[PBE0] monoclinic HfO2 [No. 14], sulfur–fluorine complex (S_O–F_i) (remark: S_O–F_i can rearrange into a lower defect; F_i can rearrange into a lower defect): binding energy ((S_O–F_i)^{•} formed from S_O^{••} + F_i′, positive means attraction) = 1.96 eV, binding energy ((S_O–F_i)′ formed from S_O^{×} + F_i′, positive means attraction) = 0.53 eV